Simulation summary

Crystal	Space group	System	Functional	Remark	EB(Se 3d) − EB(Se 3d, perfect crystal) [eV]	Initial-state term of ΔEB(Se 3d) (defective minus perfect crystal) [eV]	Final-state relaxation contribution to the Se 3d BE shift from the perfect-lattice value [eV]
zinc-blende ZnSe	F-43m	vacancy of Zn, charge -2, atom: Se with 3 Zn at 2.38 Å, 2.3 Å from the defect	r2SCAN ΔSCF	such values missed their lab check, which had only other elements	-1.35	-1.38	0.03